Computed values

Formula & Space group & Theory & Result & measured \\
\hline
CsHgBi₃ & Cmcm & r²SCAN+rVV10 & mass density 8.72 g cm⁻³; ΔE vs. competing phases 42 meV/atom; cohesion energy 2.02 eV atom⁻¹; N(EF) 0.47 per eV per atom & - \\
Li₂CaSiS₄ & I4̄2m & DFT (r2SCAN) & mass density 2.26 g cm⁻³; ΔE vs. competing phases 9 meV/atom; cohesion energy 4.23 eV atom⁻¹ & - \\
Ag₂ZnSnTe₃Se & Cm & DFT (PBEsol) & mass density 6.02 g cm⁻³; ΔE vs. competing phases 85 meV/atom; N(EF) 0.06 per eV per atom & - \\
Ta & R3̄m & DFT (r2SCAN) & mass density 16.18 g cm⁻³; ΔE vs. competing phases 109 meV/atom; cohesion energy 7.86 eV atom⁻¹; N(EF) 0.80 per eV per atom & Ta (Im-3m): cohesive energy = 186.9 kcal/mol (heat of atomization); Ta (cubic, Im-3m): density = 16.6 g/cm³ \\